Crystal & Space group & Case & Functional & Result \\
\hline
Fe₁₃Ge₃ & #221 & zinc on the germanium site, 1 in 6 & r2SCAN+rVV10 & average DOS within approximately ±0.4 eV of the Fermi level 0.610 states/eV per atom; spin polarization near the Fermi level -42.74 %; total spin moment per cell 66.54 μ_B; maximum site-projected spin moment 2.843 μ_B \\
GaAl₂Te₃ & #12 & - & MACE-MPA-0+D3(BJ) (machine-learned potential) & formation energy from the elements -0.31 eV per atom \\